DFT results

| formula | space group | measured | method | enthalpy of formation [eV atom⁻¹] |
|---|---|---|---|---|
| triclinic Cu₅AlO₄ | #2 | - | DFT (r2SCAN) | -1.2 |
| orthorhombic Sr₁₂Co₅FeGa₆As₆O₁₈ | #21 | - | DFT (r2SCAN) | -2.0 |
| orthorhombic TiV₂O₆ | #31 | - | r2SCAN+U | -2.7 |
| Sc3Ti4N8 | I4/mmm | - | DFT (r2SCAN) | -1.7 |
| tetragonal Ba₂V₃CrAs₄ | #132 | - | DFT (r2SCAN) | -0.8 |
| orthorhombic CoPt₂ | #71 | - | DFT (r2SCAN) | -0.1 |
| tetragonal Ba₃B₂ | #127 | - | DFT (r2SCAN) | 0.2 |
| rhombohedral Mg₂Mn₃O₈ | #166 | - | hybrid DFT (HSE06) | -2.0 |
| tetragonal FeCo₅In₂N₂ | #139 | - | DFT (r2SCAN) | 0.0 |
| tetragonal LiCrN₂ | #122 | - | DFT (r2SCAN) | -0.6 |
| monoclinic Na₅SiP₃ | #14 | - | hybrid DFT (HSE06) | -0.5 |
| rhombohedral rhodium(III) sulfide (Rh₂S₃) | #167 | Rh2S3 (orthorhombic, Pbcn): formation enthalpy = -243 kJ/mol (298 K) | DFT (r2SCAN) | -0.6 |